Calculated properties

IrPd$_{3}$Se$_{8}$ in R-3m; r2SCAN+rVV10; Im ε$_{inter}$ at ħω = 3 eV 11; Im ε$_{inter}$ at ħω = 5 eV 5.0
HfRu$_{2}$Si in Cmcm; r²SCAN; Im ε$_{inter}$ at ħω = 0.5 eV 25; Im ε$_{inter}$ at ħω = 0.75 eV 18; Im ε$_{inter}$ at ħω = 1 eV 18; Im ε$_{inter}$ at ħω = 1.25 eV 23; Im ε$_{inter}$ at ħω = 1.5 eV 21; Im ε$_{inter}$ at ħω = 2 eV 21
Al$_{14}$V in P4$_{2}$/mnm; r²SCAN; Im ε$_{inter}$ at ħω = 3 eV 19; Im ε$_{inter}$ at ħω = 5 eV 3.3
AlAuYZn$_{2}$ in Imm2; r²SCAN; Im ε$_{inter}$ at ħω = 3 eV 11; Im ε$_{inter}$ at ħω = 5 eV 6.5
AuBiPd$_{4}$ in C2/m; r²SCAN; Im ε$_{inter}$ at ħω = 0.5 eV 59; Im ε$_{inter}$ at ħω = 0.75 eV 52; Im ε$_{inter}$ at ħω = 1 eV 42; Im ε$_{inter}$ at ħω = 1.25 eV 32; Im ε$_{inter}$ at ħω = 1.5 eV 28; Im ε$_{inter}$ at ħω = 2 eV 20
Ge$_{2}$InPt$_{7}$ in I4/mmm; r²SCAN; Im ε$_{inter}$ at ħω = 3 eV 12; Im ε$_{inter}$ at ħω = 5 eV 6.7
La2RuPd3Ge4 in P-4m2; r²SCAN; Im ε$_{inter}$ at ħω = 0.5 eV 51; Im ε$_{inter}$ at ħω = 0.75 eV 45; Im ε$_{inter}$ at ħω = 1 eV 34; Im ε$_{inter}$ at ħω = 1.25 eV 25; Im ε$_{inter}$ at ħω = 1.5 eV 22; Im ε$_{inter}$ at ħω = 2 eV 16
Al$_{4}$NiPdY$_{2}$ in Amm2; r²SCAN; Im ε$_{inter}$ at ħω = 0.5 eV 38; Im ε$_{inter}$ at ħω = 0.75 eV 26; Im ε$_{inter}$ at ħω = 1 eV 17; Im ε$_{inter}$ at ħω = 1.25 eV 28; Im ε$_{inter}$ at ħω = 1.5 eV 31; Im ε$_{inter}$ at ħω = 2 eV 18
CrMo$_{3}$Ta$_{4}$ in P4/mmm; r²SCAN; Im ε$_{inter}$ at ħω = 3 eV 21; Im ε$_{inter}$ at ħω = 5 eV 18
La$_{2}$PdSn$_{3}$ in Cm; r²SCAN; Im ε$_{inter}$ at ħω = 3 eV 14; Im ε$_{inter}$ at ħω = 5 eV 8.4
Au$_{4}$Ca$_{3}$Sb$_{2}$ in C2/m; r²SCAN; Im ε$_{inter}$ at ħω = 3 eV 8.9; Im ε$_{inter}$ at ħω = 5 eV 6.9
Ge$_{3}$InSr$_{2}$Zn$_{4}$ in P-4m2; r²SCAN; Im ε$_{inter}$ at ħω = 3 eV 21; Im ε$_{inter}$ at ħω = 5 eV 6.2